## ZnCdHg4S2Se4 (Cm), +1.5% biaxial strain in the (100) plane
revPBE0 results
calculated smallest direct gap: 1.217 eV

## C$_{16}$H$_6$Cl$_2$N$_4$ (P2$_1$/c)
rev-vdW-DF2 results
calculated smallest direct gap: 1.647 eV